Calculated properties

| formula | symmetry | case | theory | remark | result |
|---|---|---|---|---|---|
| monoclinic Cu4CdGe2S7(11-1) slab | Cc, #9 | - | r2SCAN | - | surface energy 0.4 J/m2 |
| V2CP MAX phase | P63/mmc | - | r2SCAN | - | formation energy -0.8 eV/atom |
| BaAl4Se7 | Pc | - | PBEsol | - | net magnetic moment 0.0 μB/atom |
| tetragonal ordered CuIn0.5Al0.5Te2 | I-4, #82 | Cu-site Mn (Mn_Cu) | the study of a defect (r2SCAN+rVV10, along one configuration coordinate) | - | width of the defect's emission band at half its height, at 300 K 0.15 eV |
| rock-salt MgSe | Fm-3m, #225 | neutral Mg vacancy (V_Mg), Mg-rich growth conditions | r2SCAN | - | formation energy 4.9 eV |
| hexagonal K3Mo2Cl9(20-21) slab | P6_3/m, #176 | - | r2SCAN+U+rVV10 | - | surface energy 0.2 J/m2 |
| Ba3Al5 | P63/mmc | - | r2SCAN | - | formation energy -0.3 eV/atom |
| La3Zn4Ga4 | Immm | (107) surface | r2SCAN | - | surface energy 1.1 J/m2 |
| TiTaCu | P4/nmm | (001) surface, sites: 1 | RPA, on RPBE's structures | - | adsorption energy of H in the RPA -0.63 eV |
| Sr3TiO5 | I4/mcm | start: r²SCAN | GW (G0W0@r2SCAN) | - | theoretical band gap 5.5 eV |
| triclinic Ag16Cu8RhO4(PO4)7 | P1, #1 | - | r2SCAN | - | formation energy -1.1 eV/atom |
| orthorhombic CaVO3(010) slab | Pnma, #62 | - | r2SCAN | on the CaO side of (010), nearest to Ca and O | barrier to splitting gaseous H2 in r2SCAN 0.043 eV; barrier to splitting adsorbed H2 in r2SCAN 0.15 eV; transition-state energy for splitting H2 in r2SCAN 0.04 eV |
| tetragonal Ga2GeSe | I-42d, #122 | - | G0W0@r2SCAN (with r2SCAN's spin-orbit coupling added) | - | theoretical least direct gap by G0W0 with spin-orbit coupling 1.23 eV; theoretical excess of the least direct gap over the band gap by G0W0 with spin-orbit coupling 0.00 eV |
| rhombohedral HfNbC2 | R-3m, #166 | - | r2SCAN | - | formation energy -0.9 eV/atom |
| orthorhombic Cu2CdSiS4 | Pmn2_1, #31 | N in an interstitial position (N_i) | the study of a defect (r2SCAN, against HSE06's band edges) | - | defect's formation energy in mid-gap, under the growth that favours it 3.08 eV; interstitial's formation energy in mid-gap, from its element 1.93 eV |
| hexagonal RbMo3Se3(31-40) slab | P6_3/m, #176 | - | r2SCAN | - | work function 3.4 eV |